{"formula": "Li5RuO4 (lithium ruthenium oxide)", "sg": "C2/m", "xc": "SevenNet-0 (machine-learned potential)", "energy of formation [eV per atom]": -1.59}
{"formula": "ordered KI0.5Cl0.5", "sg": "P4/mmm", "xc": "AM05", "computed band gap [eV]": 4.45}
{"formula": "Ni5SnSe2 (nickel tin selenide)", "sg": "Fmmm", "xc": "r²SCAN+rVV10", "lattice constant a [Å]": 5.184, "lattice constant b [Å]": 5.185, "lattice constant c [Å]": 18.10, "density [g/cm³]": 7.782, "mean distance to the nearest neighbour [Å]": 2.383, "mean distance from Sn to its 12 nearest neighbours [Å]": 2.603}
{"formula": "PtTe2", "sg": "P-3m1", "case": "Ta substituting for Pt, 1 in 9", "xc": "GGA-PBEsol", "density of states within about 0.4 eV of the Fermi level [states/eV per atom]": 0.443}
{"formula": "Mg2SiO4", "sg": "Fddd", "case": "(010) face, 11.6 Å thick", "xc": "HSE06 hybrid DFT", "surface energy [J/m²]": 0.84}
{"formula": "CuC2NH2Br", "case": "isolated sheet", "xc": "HISS", "computed widest gap near the Fermi level [eV]": 2.356, "computed gap between filled and empty levels [eV]": 2.356}
{"formula": "Li2AgAsS4", "sg": "I-42m", "xc": "r²SCAN+rVV10", "energy of formation [eV per atom]": -0.74}
{"formula": "Heusler ZrNi2In", "xc": "r2SCAN meta-GGA", "density of states within about 0.2 eV of the Fermi level [states/eV per atom]": 0.773, "mean Fermi velocity [10⁵ m/s]": 3.519}
{"formula": "Hf3Ni4Ge2Si2", "sg": "C2/m", "case": "substitutional gallium on the silicon site, 1 of 6 replaced", "xc": "HSE06 hybrid DFT", "density of states within about 0.4 eV of the Fermi level [states/eV per atom]": 0.256}
{"formula": "NiAuSn3 intermetallic", "sg": "P21/c", "xc": "HSE06 hybrid DFT", "remark": "doubtful: it includes the strain energy of another functional's geometry", "energy of formation [eV per atom]": -0.09}
{"formula": "Ag2SiTe3", "sg": "Imm2", "case": "(010) face, 6.5 Å thick", "xc": "r2SCAN meta-GGA", "mean distance to the nearest neighbour [Å]": 2.589, "distance between the film's outermost nuclei [Å]": 4.403, "shortest distance between two atoms [Å]": 2.476}
{"formula": "Ti2Ir6B", "sg": "P4/mmm", "case": "Fe substituting for Ir (13-fold site), 1 in 24", "xc": "r²SCAN+rVV10", "remark": "doubtful: it includes the strain energy of another functional's geometry", "substitution energy [eV]": 0.78}
{"formula": "BaYIn2 intermetallic", "sg": "P4/mmm", "case": "(110) face, 11.0 Å thick", "xc": "GGA-PBEsol", "surface energy [J/m²]": 0.68}
{"formula": "CdTe", "sg": "Pbca", "case": "(110) surface, 9.0 Å film", "xc": "DFT-LDA", "remark": "doubtful: it includes the strain energy of another functional's geometry", "surface energy [J/m²]": 0.39}
{"formula": "Cs2SnCl4Br2", "sg": "I4/mmm", "case": "(100) face, 15.0 Å thick", "xc": "N12", "ionization potential [eV]": 6.70}
{"formula": "Au3Al3SeS5", "sg": "Cm", "xc": "HISS", "shear modulus (Hill average) [GPa]": 33.77, "Young's modulus (Hill average) [GPa]": 89.86, "highest zone-centre vibration of the computed cell [cm⁻¹]": 476.3, "energy of mixing from AuAlS2 and AuAlSe2 in the R-3m structure [meV/atom]": 8.276, "Poisson's ratio (Hill average)": 0.330, "longitudinal speed of sound in a polycrystal [km/s]": 4.571}